First-principles data

At the TASK level, O_i near the m-HfO$_{2}$(001)/a-SiO$_{2}$ interface (6.3 Å into the monoclinic HfO2 from interface 1, bonded to 3 Hf + 1 O at charge +2, bonded to 3 Hf at charge -2) (remark: one site in one model; shallow levels aren't counted; the defect moves or rebonds away from this site; its depth differs with its charge) shows a stable charge state with the Fermi level at the VBM of monoclinic HfO$_{2}$ of 2 e and a defect charge state favoured when the Fermi level sits at the conduction-band minimum of m-HfO$_{2}$ of -2 e.